compound & symmetry & case & theory & result \\
\hline
Hf(HPO4)2·H2O & P21/c & - & r2SCAN + spin-orbit coupling & r2SCAN band gap with spin-orbit coupling 6.30 eV \\
rhombohedral K$_{2}$MnSnF$_{6}$ & R-3 & - & DFT-HSE06 & calculated band gap E$_{g}$ 4.1 eV \\
MoPd6Au & P4/mmm & - & DFT-r2SCAN & Mo 4d PDOS at E$_{F}$ (states/eV/Mo atom) 1.21; Pd 4d PDOS at E$_{F}$ (states/eV/Pd atom) 0.33; Au 5d PDOS at E$_{F}$ (states/eV/Au atom) 0.24 \\
K3AsO3Se & P21/m & - & DFT-r2SCAN & average Bader volume per K atom 21.5 Å^3; average Bader volume per As atom 10.3 Å^3; average Bader volume per O atom 19.4 Å^3; average Bader volume per Se atom 42.5 Å^3 \\
monoclinic Sr$_{3}$Hg$_{2}$P$_{4}$ & C2/m & - & DFT-HSE06 & calculated band gap E$_{g}$ 0.0 eV \\
Sc3Pu(BO3)4 & C2 & - & DFT-HSE06 & calculated minimum direct band gap 3.62 eV \\
monoclinic Na$_{2}$Cu(NO$_{3}$)$_{4}$ & P2$_{1}$/c & - & r2SCAN+U & V/N 13 Å^3/atom \\
Nb6IrAu & Pm-3 & - & DFT-r2SCAN & mean net atomic charge of Nb from Bader analysis 0.67 e; mean net atomic charge of Ir from Bader analysis -2.20 e; mean net atomic charge of Au from Bader analysis -1.85 e \\
C6H8Be2F6N4 & C2/c & - & r2SCAN+rVV10 & bulk/shear modulus ratio 2.13; compressional wave velocity 4.63 km s⁻¹; shear wave velocity 2.49 km s⁻¹; mean sound speed 2.78 km s⁻¹; Θ$_{D}$ 402 K; minimum lattice thermal conductivity κ$_{min}$ 1.3 W m⁻¹ K⁻¹ \\
tetragonal Sr$_{2}$IrPd$_{3}$Sn$_{4}$ & P-4m2 & 119Sn nuclear gamma resonance (NGR) spectrum & DFT-r2SCAN & average isomer shift relative to CaSnO$_{3}$ or SnO$_{2}$ 1.79 mm/s \\
monoclinic HgGa$_{2}$Br$_{8}$ & C2/m & - & r2SCAN+rVV10 & V/N 32 Å^3/atom \\
tetragonal CoRh$_{3}$Pt$_{12}$ & P4/mmm & - & DFT-r2SCAN & μ$_{0M}$ 0.43 T; P(E$_{F}$) -9 % \\
monoclinic Lu(OH)Se & P2$_{1}$/m & - & DFT-r2SCAN & electron effective mass m$_{n}$* (density of states) 2.2 mₑ; conduction-band effective DOS at room temperature 8.4e+19 per cm³; splitting between the lowest and second-lowest conduction bands 0.40 eV; effective mass of holes 0.73 mₑ; m$_{dh}$* 1.8 mₑ; N$_{v}$ at room temperature 6.3e+19 per cm³ \\
monoclinic Y$_{6}$Ag$_{2}$C & P2$_{1}$/c & - & DFT-r2SCAN & Y 4d orbital occupancy per atom 2.0; Y 4d-band center vs. E$_{F}$ (occupied states) -1.38 eV; Ag 4d orbital occupancy per atom 9.7; Ag 4d-band center vs. E$_{F}$ (occupied states) -5.08 eV; C 2p orbital occupancy per atom 3.4; C 2p-band center vs. E$_{F}$ (occupied states) -2.34 eV \\
tetragonal ordered Zr$_{0.25}$Ti$_{0.75}$Ir & P4/mmm & - & DFT-r2SCAN & average Bader volume per Zr atom 12.7 Å^3; average Bader volume per Ti atom 9.1 Å^3; average Bader volume per Ir atom 21.3 Å^3 \\
trigonal V$_{6}$C$_{2}$N & P-31m & - & DFT-r2SCAN & shear modulus μ 147 GPa; modulus of elasticity 373 GPa; Poisson's ratio ν 0.27; mass per unit volume 5.98 g cm⁻³; bulk modulus B 273 GPa; universal elastic anisotropy index 0.13 \\